With r2SCAN meta-GGA, we obtain for Cr substituting for Hf in Hf2Si [I4/mcm] (1 in 16) an electronic density of states near the Fermi level (within about 0.4 eV) of 0.438 states/eV per atom.
Calculations on NbPdSi (10-10) [P-62m] (film 3.7 angstroms in thickness) with r2SCAN+rVV10 yield a calculated band gap of 0.00 eV.
Calculations on Mg4In2N [I41/amd] with DFT (PBEsol) yield a c33 of 104.1 GPa, a c44 of 55.67 GPa, a Hill-averaged Poisson ratio of 0.213, a polycrystalline longitudinal elastic wave velocity vl of 5.253 km/s, a polycrystalline transverse sound velocity of 3.172 km/s and a ΘD (elastic) of 398.0 K.
Calculations on a neutral silver-site vacancy in Ba2AgZn4Ge3 [P-4m2] (supercell size: 40 atoms) with DFT (PBEsol) yield an electronic density of states near the Fermi level (within about 0.4 eV) of 0.314 states/eV per atom.
Calculations on a cadmium-for-palladium substitution (site 1 of 6) in Co4Pd3 [P3m1] (with 5.56% cadmium) with DFT (PBEsol) yield an electronic density of states near the Fermi level (within about 0.4 eV) of 1.028 states/eV per atom, a degree of spin polarisation around EF of -65.30 %, a total magnetization of the cell of 47.38 μ_B and a maximum spin magnetic moment on a single atom of 1.967 μ_B.
Calculations on Cr2HfZrN4 [R3m] with DFT (PBEsol) yield a lattice parameter along the a axis of 3.099 Å and a c of 28.98 Å.
With r2SCAN+rVV10, we obtain for a chromium-for-aluminum substitution in chalcopyrite AgAlTe2 (1 out of 10) a total magnetization of the cell of 3 μ_B and a maximum spin magnetic moment on a single atom of 3.505 μ_B.
Calculations on the (10-10) surface of ScPd6Sn2 [P-62m] (12.9 Å film) with r2SCAN meta-GGA yield an electronic density of states near the Fermi level (within about 0.2 eV) of 0.366 states/eV per atom.